Calculated properties

Within r²SCAN, Rb2Zr9Ru12Al5Sb2 (P-4m2) is found to have a modulus of elasticity in shear of 38 GPa and a Young's modulus (Y) of 94 GPa.